BiSi2Sr5 (space group I4/mcm, #140)
functional: DFT-r2SCAN
formation energy per atom: -0.71 eV/atom

BrClCu (space group Cmc21, #36)
functional: r2SCAN+rVV10
formation energy per atom: -0.61 eV/atom

KBiSnS3 (space group P21/m)
functional: r2SCAN+rVV10
formation energy per atom: -0.77 eV/atom

Ge2Mg2Sr (space group I4/mmm, #139)
functional: DFT-r2SCAN
formation energy per atom: -0.53 eV/atom

B4CaFe (space group Cmmm, #65)
functional: DFT-r2SCAN
formation energy per atom: -0.35 eV/atom

MgNd2O6Pt (space group P21/c, #14)
functional: DFT-r2SCAN
formation energy per atom: -2.71 eV/atom

InZnZr (space group Cmmm, #65)
functional: DFT-r2SCAN
formation energy per atom: -0.37 eV/atom

Ni10YZr (space group Pmmm, #47)
functional: DFT-r2SCAN
formation energy per atom: -0.28 eV/atom

GeNi4P3Sr2 (space group P-4m2, #115)
functional: DFT-r2SCAN
formation energy per atom: -0.73 eV/atom

V12Rh3Ir (space group Pmmm)
functional: DFT-r2SCAN
formation energy per atom: -0.41 eV/atom

CrLi4O6Si (space group C2, #5)
functional: r2SCAN+U
formation energy per atom: -2.48 eV/atom

AuRh2Zn3 (space group P4/mmm, #123)
functional: DFT-r2SCAN
formation energy per atom: -0.41 eV/atom

MgAg7Zn4 (space group P-1)
functional: DFT-r2SCAN
formation energy per atom: -0.06 eV/atom

ClF6O2Ru (space group P2/c, #13)
functional: r2SCAN+rVV10
formation energy per atom: -1.34 eV/atom

Pd2AuBr6 (space group C2/m)
functional: r2SCAN+rVV10
formation energy per atom: -0.23 eV/atom

HfIn2Ti (space group P4/mmm, #123)
functional: DFT-r2SCAN
formation energy per atom: -0.25 eV/atom

CrFeMg14O16 (space group Pmmm, #47)
functional: r2SCAN+U
formation energy per atom: -2.84 eV/atom

C18H19NO (space group P-1)
functional: r2SCAN+rVV10
formation energy per atom: -0.06 eV/atom

Au2BiDy5 (space group I4/mcm, #140)
functional: DFT-r2SCAN
formation energy per atom: -0.82 eV/atom

Au6MgY5 (space group Immm, #71)
functional: DFT-r2SCAN
formation energy per atom: -0.86 eV/atom

MnTa2W (space group Fm-3m, #225)
functional: DFT-r2SCAN
formation energy per atom: -0.03 eV/atom

CrH5K2 (space group P4/mmm, #123)
functional: DFT-r2SCAN
formation energy per atom: -0.26 eV/atom

Cu5O12P2 (space group Pc, #7)
functional: DFT-r2SCAN
formation energy per atom: -1.21 eV/atom

MnRh6Ga (space group P4/mmm)
functional: DFT-r2SCAN
formation energy per atom: -0.27 eV/atom

Ca2PdPtZn (space group Imm2)
functional: DFT-r2SCAN
formation energy per atom: -0.83 eV/atom

HO2PaSe (space group P21/m, #11)
functional: DFT-r2SCAN
formation energy per atom: -2.33 eV/atom

C15H13BrO5S (space group P-1)
functional: r2SCAN+rVV10
formation energy per atom: -0.23 eV/atom

EuThF6 (space group Cmme)
functional: DFT-r2SCAN
formation energy per atom: -4.29 eV/atom

Li3AlMo2O6(AsO4)2 (space group P-1)
functional: DFT-r2SCAN
formation energy per atom: -2.10 eV/atom

K2U2HfSe6 (space group C2/m)
functional: r2SCAN+rVV10
formation energy per atom: -1.59 eV/atom

AlCrRu2 (space group P4/mmm, #123)
functional: DFT-r2SCAN
formation energy per atom: -0.37 eV/atom

Br4GeMg (space group C2/m, #12)
functional: r2SCAN+rVV10
formation energy per atom: -1.12 eV/atom